- iron cyanamide (space group R-3m, rhombohedral), in the unit cell of MnCN$_2$: r²SCAN (remark: doubtful: the run may have ended in a false, metastable or unconverged electronic or spin state) D(E) averaged from about 0.4 eV below to about 0.4 eV above E$_F$ 0.503 states/eV per atom, maximum phonon frequency at Γ (simulation cell) 1995 1/cm